First-principles data

Compound  Space group  Method  Result
TlAg2AlSe4  I-4, no. 82  r²SCAN+rVV10  calculated least direct gap with spin-orbit coupling 0.42 eV
barium digermanide  P-3m1, no. 164  r2SCAN meta-GGA  electrons per atom (filled shells, Ba 5p) 5.9; band centre from the Fermi level (filled shells, Ba 5p) -14.07 eV; electrons per atom (filled shells, Ge 4s) 1.5; band centre from the Fermi level (filled shells, Ge 4s) -8.64 eV; electrons per atom (filled shells, Ge 4p) 3.1; band centre from the Fermi level (filled shells, Ge 4p) -3.06 eV
Sr3Ni3Si7  Amm2  r2SCAN meta-GGA  elastic constant (C11) 147 GPa; elastic constant (C12) 47.9 GPa; elastic constant (C13) 57.9 GPa; elastic constant (C22) 176 GPa; elastic constant (C23) 67.5 GPa; elastic constant (C33) 166 GPa
C14H11NO3  P21  HSE06 hybrid DFT  calculated band gap 3.61 eV
ordered Cs0.5Rb0.125K0.375Br  R-3m, no. 166  r²SCAN+rVV10  volume 41.4 Å³ per atom
Na2CeUCl8  P2/m, no. 10  r²SCAN+U  field gradient Vzz (Na) 0.43 ×10²¹ V/m²; field gradient's asymmetry (Na) 0.82; quadrupole coupling size (Na) 1.07 MHz; highest NQR line (Na) 0.592 MHz
Hf5Mn4Ir  P4/mmm, no. 123  r2SCAN meta-GGA  resistivity times mean free path along worst axis 89.9 ×10⁻¹⁶ Ω m²
HoNiSn  Pnma, no. 62  r2SCAN meta-GGA  nearest neighbours (Ni–Sn) 2.57 Å; nearest neighbours (Ho–Ni) 2.98 Å
Ca5NpN5  C2/m, no. 12  r2SCAN meta-GGA  net magnetic moment 0.00 μB per atom
CrIr2Pd  R-3m, no. 166  r2SCAN meta-GGA  permittivity at 633 nm (ε1) -15; permittivity at 633 nm (ε2) 34
Zr8Al  I4/mmm  r2SCAN meta-GGA  interband ε2 (0.5 eV) 122; interband ε2 (0.75 eV) 83; interband ε2 (1 eV) 57; interband ε2 (1.25 eV) 36; interband ε2 (1.5 eV) 29; interband ε2 (2 eV) 19
Ba8Sb4OF2  I4/mmm  r²SCAN+rVV10  hole mass (in the ab plane) 0.30 m_e; hole mass (along c) 5.0 m_e
CoC4O4·4H2O  C2/c  r²SCAN+U+rVV10  formation energy -0.93 eV per atom
MnAu2Sn6  Immm, no. 71  r2SCAN meta-GGA  log moment slope with log volume 0.81; hydrostatic bulk modulus 65.3 GPa
SrCaPtGa  Amm2  r2SCAN meta-GGA  states at the Fermi level per eV per atom of its element (Sr 4d) 0.47; states at the Fermi level per eV per atom of its element (Ca 3d) 0.39; states at the Fermi level per eV per atom of its element (Pt 5d) 0.22; states at the Fermi level per eV per atom of its element (Ga 4s) 0.038; states at the Fermi level per eV per atom of its element (Ga 4p) 0.72
K2CrO3(SO4)  P21/c  r2SCAN meta-GGA  electron mass (along b) 10 m_e; electron mass (at 4° from c) 47 m_e